First-principles data

Calculations on Cd4STe3 (space group Pmm2) (lattice parameters set to Hg4STe3 values) with GGA-PBEsol yield a Hill-averaged shear modulus G_H of 15.18 GPa, an E_VRH of 40.63 GPa, a Poisson's ratio from the Hill-averaged bulk and shear moduli of 0.338, a longitudinal acoustic velocity (polycrystalline average) of 3.334 km s⁻¹ and a shear sound speed (polycrystalline) of 1.649 km s⁻¹.